## tetragonal LaNiNb2O7Br (space group P4/mmm)
r²SCAN results
enthalpy of formation: -2.71 eV atom⁻¹